Q: What does RPBE at r2SCAN's lattice give for Ge on Si's site next to P on Si's site in 4H-SiC [P63mc] (4H polytype, charge +1, Cs symmetry)?
A: The mean separation of the defect's phosphorus atom from 4 neighbouring carbon atoms is 1.819 Å.